DFT results

At the LDA level, a neutral Hg vacancy defect in mercury tetraborate in Pmn2_1 (48-site supercell) shows a net spin moment of the cell of 2 μB and a largest spin moment on one atom of 0.311 μB.
According to DD-r²SCANH, a neutral H interstitial in CsRbAuP (cesium rubidium gold phosphide) in P2_1/m (32-site supercell) (remark: doubtful) has a net spin moment of the cell of 1 μB.
At the r²SCAN+rVV10 level, Li17CoO18 (lithium cobalt oxide) in Cm (close dopant pair) shows a net spin moment of the cell of 4 μB and a largest spin moment on one atom of 1.760 μB.
According to PBEsol+SOC, Zn at the Ge position in CaIrO3-type magnesium metagermanate (1 in every 6 substituted) has a net spin moment of the cell of 2 μB, a largest spin moment on one atom of 0.260 μB and a largest orbital moment on one atom, in size of 0.009 μB.